Calculated properties

PBEsol gives ZrO2: monoclinic ZrO2 with 1 C and 1 Y added, and 1 Zr removed, in charge state −1, structure 15412d an energy from the start of 0.01 eV.
PBEsol gives Ru: the Ru(0001) surface with 4 Cl added, structure 0af9be an energy from the start of -3.30 eV.
PBEsol gives Si: silicon with 3 Ag and 1 H added, structure fa8cc0 an energy from the start of 0.17 eV.
r2SCAN meta-GGA gives GaN: GaN with 1 C, 1 Mg and 1 H added, and 1 Ga and 1 N removed, in charge state −1, structure b07aed an energy from the start of -0.77 eV.